Within HSE06//r²SCAN+rVV10, the removal of one surface atom as SiH4(g) on H/Si(100), coverage 6.8 H nm⁻², adsorbed on the clean p(2×2) buckled-dimer reconstruction (1.18 nm² surface cell) (remark: not checked against measurements; an upper bound) is found to have a ΔE_removal at the most favorable site found, with any ligands drawn from the surface of 5.97 eV. Within r²SCAN+rVV10, the removal of one surface atom as HfF4(g) on initially bare amorphous HfO₂ surface after substitution of 2 F for each of 5.0 O atoms per nm² (1.20 nm² surface cell) (remark: not checked against measurements; a rebuilt layer, which a real surface needn't reach; an upper bound; one patch of a glass that a learned potential made) is found to have a ΔE_removal at the most favorable site found, with any ligands drawn from the surface of 3.65 eV. The removal of one surface atom as SiCl2(g) on Si₀.₅Ge₀.₅(100)-(2×1) precovered with 1 ML Cl (one per dimer atom), after adsorptive uptake of 13.1 O/nm² (1.23 nm² surface cell) was studied in rev-vdW-DF2//r²SCAN+rVV10 (remark: not checked against measurements; a rebuilt layer, which a real surface needn't reach; an upper bound; one random arrangement of the alloy), where its ΔE_removal at the most favorable site found, with any ligands drawn from the surface equals 3.96 eV. Within HSE06//r²SCAN+rVV10, the removal of one surface atom as NH3(g) on AlN(10-10), with one NH2 on each top Al and one H on each top N, after adsorbing 8.6 HCl per nm² (0.93 nm² cell) (remark: not checked against measurements; an upper bound) is found to have a ΔE_removal at the most favorable site found, with any ligands drawn from the surface of 0.55 eV. Within rev-vdW-DF2//r²SCAN+rVV10, the removal of one surface atom as MoO2F2(g) on (2×1) O/Mo(110) surface (1/2 ML O in 3-fold hollows) with an additional 7.2 adsorbed F per nm² (1.12 nm² surface cell) (remark: not checked against measurements; a rebuilt layer, which a real surface needn't reach; an upper bound) is found to have a ΔE_removal at the most favorable site found, with any ligands drawn from the surface of 5.09 eV. Within RPBE//r²SCAN+rVV10, the removal of one surface atom as Cu(g) on copper (110) surface, bare before adsorption, with 16.7 × 10¹⁴ Br atoms/cm² adsorbed (0.72 nm² surface cell) (remark: not checked against measurements; a rebuilt layer, which a real surface needn't reach; an upper bound) is found to have a ΔE_removal at the most favorable site found, with any ligands drawn from the surface of 3.73 eV. Within rev-vdW-DF2//r²SCAN+rVV10, the removal of one surface atom as Al(g) on aluminum (110) surface, bare before adsorption, with 8.9 × 10¹⁴ N atoms/cm² adsorbed (0.90 nm² surface cell) (remark: not checked against measurements; a rebuilt layer, which a real surface needn't reach; an upper bound) is found to have a ΔE_removal at the most favorable site found, with any ligands drawn from the surface of 3.59 eV.